Computed values

| compound | symmetry | case | theory | remark | density of states within about 0.4 eV of the Fermi energy [states/eV per atom] |
|---|---|---|---|---|---|
| Ni$_2$Pd$_4$Cu$_3$In$_3$ | P3m1, trigonal | - | SCAN | doubtful: the average over energy may be far from the value at the Fermi level itself, and can even change the other way | 0.523 |
| C10H12Cl2AuN4O2 | P-1 | - | rVV10 | doubtful: a missing or small moment may come from starting with too little spin, or none | 0.089 |
| NbPtS$_2$TeSe | P1, triclinic | P1 order with 80% unlike pairs | BEEF-vdW | - | 0.492 |
| TiCu$_6$Al$_6$ | Immm, orthorhombic | - | r2SCAN | - | 0.313 |